First-principles data

Crystal  Symmetry  Theory  Remark  Result  lab value
SnPdGd  Pnma  r2SCAN  -  largest atomic moment 7.12 μB; magnetisation 0.00 T; size of the spin polarisation at Fermi level 0.0 %; lead of parallel spins over the best other order -9 meV per magnetic atom  -
AuLi2F6  P42/mnm  r2SCAN  the magnetic order is undecided  largest atomic moment 0.43 μB; magnetisation 0.11 T; lead of parallel spins over the best other order 0.0 meV per magnetic atom  -
V2TiCr3O12  Cm  r2SCAN+U  -  largest atomic moment 2.19 μB; magnetisation 0.52 T; lead of parallel spins over the best other order 4 meV per magnetic atom  -
PdSnF6  R-3  r2SCAN  -  largest atomic moment 1.46 μB; magnetisation 0.00 T; lead of parallel spins over the best other order -5 meV per magnetic atom  -
Fe2O3  P21/m  r2SCAN+U  -  largest atomic moment 3.91 μB; magnetisation 0.00 T; lead of parallel spins over the best other order -239 meV per magnetic atom  Fe2O3 (α, R-3c): ordered moment = 4.9 μB (for Fe); Fe2O3 (γ, cubic spinel structure, Fd-3m): saturation magnetisation = 0.503 T (powder)
CuAg2F4  Cmce  r2SCAN  -  largest atomic moment 0.73 μB; magnetisation 0.00 T; lead of parallel spins over the best other order -2 meV per magnetic atom  -
Ga2VSe4  P-3m1  r2SCAN+rVV10  -  largest atomic moment 2.36 μB; magnetisation 0.00 T  -
alpha-Cu3V2O8  P-1  r2SCAN  -  largest atomic moment 0.67 μB; magnetisation 0.00 T; lead of parallel spins over the best other order -11 meV per magnetic atom  -
Ni4ZnO5  R3m  r2SCAN+U  -  largest atomic moment 1.66 μB; magnetisation 0.00 T; size of the spin polarisation at Fermi level 83 %; lead of parallel spins over the best other order -85 meV per magnetic atom  -
MgTi4MnBi2  I4/mcm  r2SCAN  -  largest atomic moment 2.54 μB; magnetisation 0.00 T; size of the spin polarisation at Fermi level 0.0 %  -
Mn2CuCaO6  Cmmm  r2SCAN+U  -  largest atomic moment 2.63 μB; magnetisation 0.57 T; lead of parallel spins over the best other order -33 meV per magnetic atom  -
FeK2CsH6  I4/mmm  r2SCAN  -  largest atomic moment 0.87 μB; magnetisation 0.00 T; lead of parallel spins over the best other order -339 meV per magnetic atom  -